Calculated properties

crystal, symmetry, system, method, remark, result
clean Cu2O(111), -, "ordered monolayer of the thiol C12H26S (R-SH → RS* + H*, R = dodecyl, H* on a surface anion)", optB88-vdW on rev-vdW-DF2 geometries, "not checked against measurements; a non-stoichiometric surface may be more stable; a small difference, which magnifies errors; at one density or more, the molecules pull a cation off the surface, and may etch it; at one density or more, includes a rearrangement of the surface", "incremental reaction energy per added molecule (3.23 → 4.84 nm⁻², negative if exothermic) -3.0 eV"
fcc Cu(110) surface covered by a thin Si3N4 layer quenched from the melt, -, "layer areal density 51 atoms/nm², average of 2 samples, 108 Å² in-plane cell", PBEsol + Boltzmann transport, the same calculation in r2SCAN missed its lab check; a learned potential made the layer, "surface diffuseness 1 − p (0 = fully specular) 0.733; one surface's contribution to (ρ − ρ0)d in a thick film, averaged over all current directions 9.61 μΩ cm nm; Δρ·d per surface, thick-film limit, I ∥ [1-10] 9.37 μΩ cm nm; Δρ·d per surface, thick-film limit, I ∥ [001] 9.84 μΩ cm nm"
gas-phase dissociation AlH3(NCMe)⁻ → AlH2(NCMe)⁻ + H, -, NCMe: acetonitrile, ωB97M-V//ωB97X-D3(BJ), not checked against measurements, 0 K dissociation energy 3.19 eV
hydroxylated anatase TiO2(001) at a terminal OH coverage of 4.7 nm⁻², -, "Cl atom (in Cl3Ti; bonded to Ti; one of 2 alike) of the adsorbed product of the step O-H* + TiCl4 → O-TiCl3* + HCl, coverage 0.78 × 10¹⁴ cm⁻²", r2SCAN+rVV10, the real surface's full reconstruction is left out; the product may have lower forms, Cl–Ti bond length 2.25 Å; vertical distance above the highest heavy atom of the adsorbate-free surface 2.2 Å
TiN(001)/a-HfO2/a-SiO2/TiN(001) with 1.7 nm⁻² of excess O, -, O atom (bonded to 2 Hf at 1.97 to 2.01 Å and 1 Ti at 2.04 Å; 2.0 Å into the amorphous HfO2 from the electrode's outer plane) in a stack, r2SCAN ΔSCF, atoms' shifts narrowly missed their lab check; one small model of the interface; the shift's zero is unsure by a few tenths of an eV, ΔEB(O 1s) relative to the a-HfO2 average taken 3–5.5 Å from the metal electrode -0.52 eV
a Si dangling bond (backed by three O) near the interface of SiO2 on Si0.75Ge0.25(001) strained to Si, -, "3.6 Å into the amorphous SiO2 from interface 2, total charge 0, reaction: Si• + HCl → Si-Cl + H", r2SCAN + harmonic transition-state theory, "one path at one site in one model; the released atom ends up bonded, not free; an end point may not be fully relaxed; more than one step, with one saddle converged; only H's modes are counted, with one too many at the saddle; no tunnelling; not checked against measurements", deuterium kinetic isotope effect (kH/kD) for the backward reaction at 125 °C 1.5; deuterium kinetic isotope effect (kH/kD) for the backward reaction at 400 °C 1.2
"fluorinated (111) surface of cubic bixbyite In2O3, 3.4 F atoms/nm²", -, "reaction In* + 3 F* + SiCl4(g) → In vacancy + InF2Cl(g) + SiFCl3(g) at a top In atom (originally bonded to 3 O and 3 F), 1.78 nm² supercell", ωB97M-V//r2SCAN+rVV10, r2SCAN+rVV10 missed its lab check on which materials etch, "overall reaction energy, normalised to the number of atoms removed 5.48 eV"
α-quartz SiO2(10-10) with 7.6 vicinal silanols per nm², -, "etch step (*O)3Si(OH) + HF(g) + NH3(g) → (*O)2SiF(OH) + *OH + NH3(g) (HF breaking the Si-O back bond, with NH3 as the proton's relay), cell area 1.31 nm²", rev-vdW-DF2//r2SCAN+rVV10, r2SCAN+rVV10 missed its lab check on barriers, activation energy from the adsorbed state 1.49 eV; energy of the transition state with respect to the infinitely separated reactants 0.14 eV; backward barrier from the surface-bound products 0.11 eV
"atomic Cl adsorbed on bare tetragonal SrTiO3(001), SrO-ended", -, coverage of 0.83 × 10¹⁴ cm⁻², RPBE-D3//r2SCAN+rVV10, not checked against measurements; the real surface's reconstruction is left out, ΔE_ads (negative means binding) -2.32 eV; energy of adsorption from half an isolated Cl2 molecule -1.03 eV
Ru, P63/mmc, "in uniaxial strain normal to (0001), lateral lattice held", r²SCAN, -, strain energy at 1.2% tensile strain 3.9 meV/atom; strain energy at 3% tensile strain 23.6 meV/atom; strain energy at 6% tensile strain 87.9 meV/atom
GeO2/Ge(001) structure after nitridation, -, mean line of the regular Ge atoms inside the amorphous GeO2 in a stack, HSE06 ΔSCF, one small model of the interface; includes this model's interface dipole, "difference of the Ge 2p binding energy from that of gaseous GeH4 (the solid's counted from the valence band maximum of Ge, and the gas's from the vacuum level) -5.17 eV"
one N atom replacing one O atom in amorphous In-Ga-Zn oxide (In:Ga:Zn atomic ratio 3:1:2), -, "EF = E_CBM, chemical potentials from ½N2 and ½O2, O site with bonds of 1.85 Å to Ga, 2.02 and 2.05 Å to Zn and 2.11 Å to In before substitution", HSE, "a learned potential made the glass; not checked against measurements, and a related check on crystals missed; a single hole may be bound too weakly; one site in one model", defect formation energy E^f[X^q] for q = 0 4.90 eV
gas-phase dissociative ionization e⁻ + Cu(nacnac)(PH3) → Cu(PH3)⁺ + nacnac + 2 e⁻, -, "nacnac: N,N'-dimethyl-2,4-pentanediiminato", ωB97M-V//ωB97X-D3(BJ), not checked against measurements, thermochemical onset at 0 K 9.85 eV
BaZn5, Cmcm, "r2SCAN structure, axes c < b < a", PBEsol + Boltzmann transport with a constant relaxation time, the same calculation in r2SCAN missed its lab check on Hall coefficients for a constant mean free path, "ordinary low-field Hall coefficient RH for B ∥ a at 295 K (negative for electrons) 7.30 ×10⁻¹⁰ m³/C; ordinary Hall coefficient R0 at 295 K in a weak field parallel to b (negative for electron-like carriers) 2.49 ×10⁻¹⁰ m³/C; RH (ordinary, B → 0, B ∥ c, T = 295 K, negative if electron-like) -0.371 ×10⁻¹⁰ m³/C; direction-averaged ordinary low-field Hall coefficient RH at 295 K (negative for electrons) 3.14 ×10⁻¹⁰ m³/C"
V_O in a-In-Ga-O (In:Ga = 3:1), -, "sample #6, 180 atoms", r²SCAN, a learned potential made the glass; not checked against measurements; corrected for the glass's own relaxation, "long-range migration barrier from the lowest-energy site, charge state +2 1.25 eV"
monoclinic (P21/c) ZrO2 with Al on 6.25% of the cation sites and compensating vacancies on 1.56% of the O sites, -, "clamped to the polar phase's (001) plane at 0% biaxial strain, in its own lowest orientation, one quasi-random Zr30Al2O63 cell", r2SCAN+rVV10, not checked against measurements, "min(apc, bpc, cpc) 5.044 Å; intermediate pseudocubic lattice parameter 5.257 Å; pseudocubic long-axis length 5.281 Å"
"MoF6 adsorbed on bare θ-TaN(0001), ending in Ta", -, "coverage 1.12 per nm², intact", rev-vdW-DF2, "the same calculation in r2SCAN+rVV10 missed its lab check; partly dissociated, with a bond stretched by over 18%; the surface is metastable, as it has a lower form; at best metastable, as a reacted form is lower in r2SCAN+rVV10", ΔE_ads (negative means binding) -3.55 eV
CH3NCH on a C54 TiSi2(131) surface terminated by both Si and Ti atoms (indexed with a < b < c), -, -, r2SCAN+rVV10//rev-vdW-DF2, the same calculation in rev-vdW-DF2 missed its lab check, formation energy w.r.t. CH4(g) + NH3(g) + H2(g) 1.50 eV
SiBr2* on Si-terminated t-WSi2(112), -, -, rev-vdW-DF2, this method missed its lab check on binding energies, "ΔG of adsorption at 200 °C and a pressure of 10 Pa, harmonic adsorbate model -0.93 eV; ΔG of adsorption at 300 °C and a pressure of 10 Pa, harmonic adsorbate model -0.66 eV; ΔG of adsorption at 400 °C and a pressure of 10 Pa, harmonic adsorbate model -0.39 eV"
the reactant complex of the gas-phase protolysis AlH(CH3)2 + H2O2 → Al(CH3)2(OOH) + H2, -, singlet, ωB97X-D3(BJ), -, ΔS with respect to the free reactants at 298 K and 1 bar -162.9 J/(mol K); q_Hirshfeld (first reactant fragment) -0.18 e
amorphous In-Zn mixed oxide with a molar In-to-Zn ratio of 1:1, -, "In atom (bonded to 6 O; 2.76 Å from the defect) at interstitial H (charge -1; as H on metal; nearest metals Zn at 1.7 Å, In at 1.8 Å, Zn at 2.5 Å, In at 2.8 Å and Zn at 3.3 Å)", r²SCAN, "not checked against measurements; a learned potential made the glass; usually not the lowest form at this charge; without the cell's charged background, about 0.2 eV higher per unit of positive charge; with the core hole its sign may differ", initial-state indium 1s core-electron binding energy minus its mean value in the film without defects 0.18 eV; initial-state ΔBE(In 1s) vs. the same atom without the defect 0.06 eV
the aqueous equilibrium [GeF3(OH)(H2O)2] ⇌ [GeF3(OH)2]⁻ + H2O + H⁺, -, -, ωB97M-V/SMD//B3LYP-D4 with 12 explicit outer waters plus a DLPNO-CCSD(T) correction found without them, the same calculation in ωB97M-V/SMD missed its lab check; the method's mean absolute error on like measurements is 1.9 log units, pKa value at 25 °C 2.9
"substrate-free ZrO2 film 8 cation layers thick, cut parallel to the (-101) plane of the monoclinic P21/c crystal", -, "3 H2O(ads) per side per cell, cell area 35 Å²", r2SCAN+rVV10, not checked against measurements; sensitive to the arrangement of H; the k-mesh can miss a band edge, average bulk-based EA of the two surfaces 2.25 eV
aqueous cleavage of the Si-Br bond of Si(SiH3)3-Br (a cluster model of silicon after a halogen's etch) by HO2⁻ (keeping its O-O bond), -, "3 additional explicit water molecules, 1 M etchant, associative pathway, not the lowest path found", PBE0-D3(BJ)/SMD//B3LYP-D4, "this method missed its lab check; rough, as a constrained structure stands in for a saddle", Gibbs energy of activation at 25 °C taken as the largest increase from the reactants or any preceding minimum 36.1 kJ mol⁻¹